{"compound": "regular In-O bond near the interface of Al2O3 on In-terminated InP(001)", "system": "0.5 Å into the amorphous Al2O3 from interface 1, the upper cation-terminated (001) face of InP against Al2O3, total charge 0, reaction: In-O + H2 → In-H + H-O", "method": "r2SCAN + harmonic transition-state theory", "remark": "one path at one site in one model; the bonds that change differ from those named; may include a change elsewhere in the stack; only H's modes are counted; no tunnelling; not checked against measurements", "kinetic isotope effect on the forward rate, hydrogen over deuterium (at 125 °C)": 2.5, "kinetic isotope effect on the forward rate, hydrogen over deuterium (at 400 °C)": 2.1}
{"compound": "silicon dangling bond with back bonds to two oxygen atoms and one silicon atom near the interface of SiO2 with Si0.75Ge0.25(110) strained to match the silicon lattice", "system": "1.4 Å into the amorphous SiO2 from interface 1, total charge 0, reaction: Si-H + HCl → Si-Cl + H2", "method": "r2SCAN + harmonic transition-state theory", "remark": "one path at one site in one model; only H's modes are counted; no tunnelling; not checked against measurements", "kinetic isotope effect on the forward rate, hydrogen over deuterium (at 125 °C)": 2.0, "kinetic isotope effect on the forward rate, hydrogen over deuterium (at 400 °C)": 1.7}